* In5GaTe2Se4 [Cm, monoclinic], two-dimensional crystal, 2L: PBE+D3(BJ) (remark: doubtful) electron affinity 4.7 eV
* Cu4Zn [I4/m, tetragonal], (1 1 0)-oriented surface, 4.1-Å-thick slab: r2SCAN+D4 density of states within about 0.2 eV of the Fermi level 0.304 states/eV per atom